[r2SCAN on HSE06 geometries] α-quartz SiO2, (Ga_Si–Cu_i) defect complex, charge +1, spin 1/2, about C1 symmetry, nucleus: Si with 4 O at 1.59 to 1.64 Å, 2.82 Å from the atom with the most spin (remark: the isotropic part lacks core polarization): isotropic ²⁹Si hyperfine coupling a = 3.88 MHz, axial ²⁹Si hyperfine coupling b (A∥ = a + 2b) = 0.58 MHz
[HSE06] zircon (ZrSiO4), (Y_Zr–H_i) defect complex, charge -1, spin 1/2, about C1 symmetry, nucleus: O with 1 Si at 1.61 Å and 2 Zr at 2.16 to 2.20 Å, 2.16 Å from the atom with the most spin (remark: this charge is never the stable one; the sign means little, as η is near 1): quadrupole coupling eQVzz/h of ¹⁷O = -2.77 MHz, field-gradient asymmetry η = 0.93
[optB88-vdW//rev-vdW-DF2] IrCp(CO)2 adsorbed on Ir(111) precovered with 5.0 O per nm², lateral cell area: 1.61 nm² (remark: the same calculation in rev-vdW-DF2 missed its lab check on clean surfaces; an adsorbate's ring lies on the surface, and has nearly left its metal): adsorption energy (negative if bound) = -2.75 eV, change in adsorption energy from the clean surface (positive if weaker) = 0.70 eV
[r2SCAN+rVV10] hydroxylated anatase TiO2(001), with 4.7 terminal OH per nm², reaction O-H* + Si2Cl6 → O-Si(SiCl3)Cl2* + HCl (first ligand exchange; SiCl3 = trichlorosilyl), 1.28 nm² cell (remark: not checked against measurements): reaction energy (from the separated reactants to the separated products, at the best site found) = -0.65 eV
[r2SCAN on rescaled PBEsol geometries] Co (Fm-3m, cubic), freestanding 3-nm-thick (111)-oriented thin film, 15-monolayer film, J ∥ [1-21], 300 K (remark: not checked against measurements): ballistic conductance per width (Fermi level shifted by -0.2 eV) = 42.5 G₀/nm, ballistic conductance per width (Fermi level shifted by -0.1 eV) = 42.3 G₀/nm, ballistic conductance per width (Fermi level shifted by +0.1 eV) = 42.4 G₀/nm, ballistic conductance per width (Fermi level shifted by +0.2 eV) = 43.7 G₀/nm
[r2SCAN with half a core hole] amorphous Ga-Zn oxide (Ga:Zn = 1:2), O atom (of a hydroxyl; neighbours Zn at 1.93 Å (which has 4 O), Zn at 2.01 Å (4 O); H at 0.970 Å; 0.97 Å from the defect) at interstitial H (charge +1; as a hydroxyl; nearest metals Zn at 2.5 Å, Zn at 2.7 Å, Zn at 2.8 Å, Ga at 2.8 Å and Ga at 3.1 Å) (remark: such values missed their lab check; a learned potential made the glass; includes a lasting rearrangement of the glass): shift of the onset of the O K-edge absorption (relative to the same atom without the defect) = 1.58 eV, shift of the centroid of the O K-edge absorption (relative to the same atom without the defect) = 1.34 eV
[r2SCAN+rVV10] wurtzite AlN(0001) capacitor with short-circuited W(110) electrodes, 8 cation planes thick, bcc W strained to fit the film, abrupt single-domain model, polarized from bottom to top, with one N vacancy in the layer of cation plane 3 from the bottom, one per 42 Å², neutral cell, planes counted from the interface that the polarization points away from (remark: not checked against measurements): mean cation Bader charge in cation plane 1 = 2.39 e, mean cation Bader charge in cation plane 2 = 2.36 e, mean cation Bader charge in cation plane 3 = 2.09 e, mean cation Bader charge in cation plane 4 = 2.39 e, mean cation Bader charge in cation plane 5 = 2.39 e, mean cation Bader charge in cation plane 6 = 2.39 e
[HSE06] bilayer of a-Al2O3 on top of a-In3GaZn2O8, O atom (bonded to 3 Al at 1.83 to 2.13 Å and 1 In at 2.36 Å; 2.3 Å from the defect's centre; 2.0 Å into the amorphous Al2O3 from the interface) at an O vacancy (charge 0; 1.2 Å into the amorphous Al2O3 from the interface) in a stack (remark: one small model of the interface): intrinsic-atomic-orbital (IAO) charge of O (ground state) = -0.85 e
[r2SCAN+rVV10] bare (10-10)-oriented AlN substrate, etch step CH2F2(g) → CH2 (on 1 N) + 2 F (each on 1 Al), with the surface's Al-N formed, and Al-N parted (CH2F2 breaking its C-F bond), 0.93 nm² slab model (remark: crowded by its periodic images): highest occupied level of the slab (before the step, relative to vacuum) = -5.85 eV, lowest unoccupied level of the slab (before the step, relative to vacuum) = -2.73 eV, change in the cell's outward dipole (at the transition state, from the surface before the step) = 0.18 e Å
[r²SCAN] amorphous InGaZnO4, O atom (bonded to 3 In and 1 Ga; 3.62 Å from the defect) at an O vacancy with one H 2.3 Å away (charge +1; as H on metal; the missing O was bonded to 1 In, 1 Ga and 2 Zn; the metals nearest to the vacant site are Ga at 2.0 Å, Zn at 2.2 Å, Zn at 2.4 Å, In at 3.0 Å and Ga at 3.1 Å) (remark: such values missed their lab check; a learned potential made the glass): quadrupole coupling C_Q of ¹⁷O = -2.42 MHz, field-gradient asymmetry η = 0.81
[r2SCAN on r2SCAN+rVV10 geometries] clean Cu(111), C atom (bonded to O and Ru, and to Cu of the surface; one of 2 alike) of intact adsorbed tricarbonyl(1,3-cyclohexadiene)ruthenium, adsorbate coverage of 1.14 per nm² (remark: partly dissociated, with a bond stretched by over 18%; at best metastable, as a reacted form is lower): Bader charge of C (with the core hole, counting its charge) = 0.16 e, adsorbate's gain of Bader electrons with the core hole (which overstates the charge transfer) = 0.96, range of the initial-state C 1s shifts over the like atoms (highest less lowest) = 0.06 eV
[rev-vdW-DF2//r2SCAN+rVV10] otherwise H-covered 3C-SiC(001)-2×1, reaction B(CH3)3(g) → B(CH3)2* + CH3* (dissociative adsorption) at the two atoms of one dimer (bare Si and bare Si), 1.52 nm² cell (remark: not checked against measurements): adsorption energy before reaction (negative if bound) = -0.53 eV, reaction energy (from the separated reactants to the product) = -2.40 eV
[r2SCAN+rVV10] SnSSe (S-Sn-Se from the top) on ZrSe2 in the AbC CbA stacking, stacking order: bottom → top, anions: uppercase, in-plane lattices: strained to match (remark: not checked against measurements): energy relative to AbC AcB stacking = 79.17 meV per unit cell, interlayer spacing between the facing atomic planes = 3.747 Å, electrostatic potential step (vacuum above minus below) = -214.9 mV
[r²SCAN] monoclinic HfO2, (Ca_Hf–S_O) defect complex, 0 charge state, on the oxygen site with 3 hafnium neighbors between 2.04 and 2.14 Å (remark: such values missed their lab check, which had only other elements): initial-state Hf 4f binding-energy shift from the perfect crystal (mean over 2 atoms 2.6 Å from the defect's centre) = 0.01 eV, initial-state Hf 4f binding-energy shift from the perfect crystal (one atom 3.4 Å from the defect's centre) = 0.01 eV, initial-state Hf 4f binding-energy shift from the perfect crystal (one atom 4.7 Å from the defect's centre) = -0.25 eV
[rev-vdW-DF2] reaction 1/2 [RhCl(CO)2]2(g) + 1/2 H2O(g) → Rh(s) + 1/2 CO2(g) + 3/2 CO(g) + HCl(g) (remark: this method missed its lab check, putting depositions too far uphill): electronic reaction energy = 1.28 eV, reaction free energy with each gas at 1 bar (200 °C) = -0.15 eV, reaction free energy with each gas at 1 bar (300 °C) = -0.41 eV, reaction free energy with each gas at 1 bar (400 °C) = -0.67 eV
[HSE06 on r2SCAN geometries] bulk ZnTe (F-43m) in which Br substitutes for 6.25% of the Te (N_Br = 1.1×10²¹ cm⁻³), periodic dopant array, charge state q = 0, cell fixed to the undoped r2SCAN+rVV10 lattice, no SOC (remark: not checked against measurements): energy of the conduction valley at L relative to the band edge (undoped host) = 0.398 eV, change on doping in the energy of the conduction valley at L relative to the band edge = 0.227 eV
[rev-vdW-DF2 on r2SCAN+rVV10 geometries] amorphous Ta2O5, one Ne atom, at one cell's lowest site, centred 2.38 Å from the nearest atom of the undisturbed glass, closest contact Ne to O 2.49 Å (remark: not checked against measurements; a learned potential made the glass): solution energy (from the free gas, negative if bound) = 0.15 eV
[HSE06] hexagonal BN, (B_N–H_i) defect complex, at the measured lattice, charge 0, spin 1/2, about Cs symmetry, nucleus: H with 2 B at 1.24 to 1.38 Å, part of the defect, 1.24 Å from the atom with the most spin: principal ¹H hyperfine value (smallest in size) = 14.4 MHz, principal ¹H hyperfine value (middle in size) = 38.1 MHz, principal ¹H hyperfine value (largest in size) = 51.4 MHz
[DD-PBE0 on HSE06 geometries] GaN, (F_N–Mn_Ga) defect complex, charge +2, spin 2, about Cs symmetry, nucleus: Ga with 4 N at 1.93 to 1.95 Å, 3.25 Å from the atom with the most spin, mean of 2 alike (remark: the isotropic part lacks core polarization): isotropic ⁶⁹Ga hyperfine coupling a = 17.3 MHz, axial ⁶⁹Ga hyperfine coupling b (A∥ = a + 2b) = 1.28 MHz
[r2SCAN+rVV10] a shorted capacitor of polar (Pca21) Hf0.5Zr0.5O2 (111) between Pt(111) electrodes, 6 cation planes thick, ordered alloy, fcc Pt strained to fit the film, abrupt single-domain model, polarization counted from cubic fluorite, with 1/2 O removed and 1/2 N added for each outermost cation at its top interface, polarized toward the top interface, planes counted from the interface that the polarization points away from (remark: not checked against measurements; an electrode reconstructed): density of states at the Fermi level in cation plane 1 = 0.033 per eV per cation, density of states at the Fermi level in cation plane 2 = 0.0021 per eV per cation, density of states at the Fermi level in cation plane 3 = 0.00012 per eV per cation, density of states at the Fermi level in cation plane 4 = 0.00013 per eV per cation, density of states at the Fermi level in cation plane 5 = 0.0025 per eV per cation, density of states at the Fermi level in cation plane 6 = 0.055 per eV per cation
[HSE06-D3(BJ)//r2SCAN+rVV10] clean Sc2O3(111), bixbyite (D5_3) structure, reaction Sc(OCH3)* + CH3OH(g) → Sc(OCH3)2* + H* (on O) at a top Sc atom (originally bonded to 5 O), A = 1.67 nm² per surface cell (remark: not checked against measurements; a state may be metastable): reaction energy of the ligand's uptake = -1.35 eV
[r²SCAN] rutile SnO2 (P4_2/mnm, tetragonal), point defect Li_i, charge state +1: distance from Li to O (the 4 nearest O) = 1.85 Å, stretching force constant between Li and O (the 4 nearest O) = 3.9 eV/Å², distance from Li to Sn (the 4 nearest Sn) = 2.64 Å, stretching force constant between Li and Sn (the 4 nearest Sn) = 3.4 eV/Å²
[ωB97X-D3(BJ)] product complex for the gas-phase ligand-exchange reaction IrH2F4 + AlH3 → IrH3F3 + AlH2F, spin multiplicity 2 (remark: a species has a lower, rearranged form): entropy at 298 K and 1 bar relative to the separated reactants = -136.6 J/(mol K)
[RPBE//r2SCAN+rVV10] hydroxylated wurtzite ZnO(0001), with 5.6 bridging OH per nm², reaction O-ZnCl* + H2O → O-Zn(OH)* + HCl (co-reactant's ligand exchange; following O-H* + ZnCl2 → O-ZnCl* + HCl; the grafted Zn is bonded to one O and one OH of the surface), 1.08 nm² cell (remark: not checked against measurements; includes a rearrangement of the surface; the polar slab has an unscreened field; the reference surface relaxed to a lower form; the surface rearranged as it relaxed): adsorption energy before reaction (negative if bound) = -0.81 eV
[r2SCAN with half a core hole] Ga2O3 (amorphous), O atom (neighbours Ga at 1.77 Å (which has 4 O), Ga at 1.78 Å (4 O); 1.89 Å from the defect) at an O vacancy (charge +2; the missing O was bonded to 3 Ga; nearest metals Ga at 2.4 Å, Ga at 2.7 Å, Ga at 2.8 Å, Ga at 3.0 Å and Ga at 3.0 Å), convolved with a 1 eV broadening function, energies calibrated on the observed peak of ZnO (remark: such values missed their lab check; a learned potential made the glass): onset of the O K-edge absorption (where the cross-section reaches 0.25 Mb) = 531.27 eV, centroid of the O K-edge absorption (over 528 to 548 eV) = 539.14 eV, peak energy of the O K-edge absorption (1st of 5 peaks) = 533.8 eV, peak energy of the O K-edge absorption (2nd of 5 peaks) = 536.2 eV, peak energy of the O K-edge absorption (3rd of 5 peaks) = 538.0 eV, peak energy of the O K-edge absorption (4th of 5 peaks) = 541.2 eV
[PBEsol] hydroxylated α-Al2O3(0001) slab bearing 15.3 bridging OH per square nanometer of surface, band of the wag of SiH2 bonded to Cl and O (mixed with the scissor of SiH2 bonded to Cl and O; one mode per cell) at the reacting site after the step O-H* + SiH2Cl2 → O-SiH2Cl* + HCl, A_cell = 1.4 nm² (remark: not checked against measurements; the product may have lower forms): infrared intensity (per cell, field normal to the surface) = 2.8 km/mol
[HSE06 on r2SCAN geometries] amorphous oxide with a metal composition of In:Ga:Zn = 3:1:1, O atom (bonded to 3 In; 4.00 Å from the defect) at an O vacancy with one H 3.4 Å away (charge -1; as H on metal; the missing O was bonded to 2 In, 1 Ga and 1 Zn; the metals nearest to the vacant site are In at 1.9 Å, In at 1.9 Å, In at 2.5 Å, Zn at 2.5 Å and Ga at 3.3 Å) (remark: such values missed their lab check; a learned potential made the glass; metals trap two of the electrons, and in HSE06 such forms are almost never as stable as charge +1): quadrupole coupling C_Q of ¹⁷O = -3.46 MHz
[a mean-field microkinetic model on rev-vdW-DF2 (worse than guessing on published processes)] thermal ALD of Ni on Ni(111) from Ni(CH2CHCH2)Cp, then H2, doses: 10 Pa for 2 s then 100 Pa for 10 s, with 5 s purges (remark: this model missed its lab check; the model has no sink for the precursor's carbon, so any that stays limits growth; no growth of Ni, with solid C favoured; that may be false, as this functional puts deposition too far uphill): net Ni growth per cycle (100 °C) = 0.083 atoms/nm²
[r2SCAN+rVV10] bilayer of α-In2Se3-type Al2Te3 (fourfold side up) on α-In2Se3-type Al2Te3 (fourfold side down) with its upper layer shifted 5/12 of the cell's long diagonal from AbBcA AcBbA stacking, sites lettered from the bottom, anions in capitals, AbBcA BaCcB is at 1/3 (remark: not checked against measurements): energy relative to AbBcA BaCcB stacking = 10.14 meV per unit cell, interlayer spacing between the facing atomic planes = 3.567 Å, electrostatic potential step (vacuum above minus below) = 33.9 mV
[r2SCAN molecular dynamics] WS2, recoiling W atom, 2H polytype, bonded to 6 S, 150-atom cell at 0 K, at r2SCAN+rVV10's lattice, kicked about 3° off [10-10], 65° from pointing at a bonded neighbour, on a line that passes 1.4 Å from the W atom 2.8 Å ahead: greatest kinetic energy of any other atom (after a recoil of 6.91 eV) = 0.4 eV, greatest kinetic energy of any other atom (after a recoil of 11.9 eV) = 1.4 eV, greatest kinetic energy of any other atom (after a recoil of 17.2 eV) = 3.2 eV, greatest kinetic energy of any other atom (after a recoil of 20.6 eV) = 4.4 eV, greatest kinetic energy of any other atom (after a recoil of 24.8 eV) = 5.8 eV, greatest kinetic energy of any other atom (after a recoil of 29.7 eV) = 7.3 eV
[r2SCAN+rVV10//rev-vdW-DF2] MoOF4 adsorbed on Mo(110) precovered with 10.7 F per nm², 1.12 nm² cell (remark: the same calculation in rev-vdW-DF2 missed its lab check on clean surfaces; the layer rearranges into a higher form than its reference, and a lower one may exist; an adsorbed state may be short-lived; it may split as it lands; the layer has a lower arrangement that the search missed): change in adsorption energy from the clean surface (positive if weaker) = 1.20 eV
[BEEF-vdW on rescaled rev-vdW-DF2 geometries] F diffusion into the Ni/Si-terminated NiSi(010) surface, b < a < c, 1.7 × 10¹⁴ cm⁻² F, initial state the most stable surface site, final state the most stable site up to 2.15 Å deep (remark: not checked against measurements; the saddle leads to a state with a displaced host atom): overall barrier (without zero-point energy) = 3.97 eV